{"formula": "PtTi", "sg": "C2/m, #12", "xc": "EAM (force field)", "relative energy E_rel (reference: P213 structure) [meV atom⁻¹]": -101.9}